hydroxylated (101) face of α-cristobalite SiO2 with 4.9 OH nm⁻² present as single silanols, band of the antisymmetric C-H stretch of CH2 bonded to two C (2 modes per cell) at the reacting site after the step O-H* + Ir(MeCp)(chd) → O-Ir(chd)* + MeCpH (chd = 1,3-cyclohexadiene), 1.6 nm² surface cell by r2SCAN+rVV10 (remark: not checked against measurements; the product may have lower forms) -> infrared intensity (per cell, field normal to the surface) 5.9 km/mol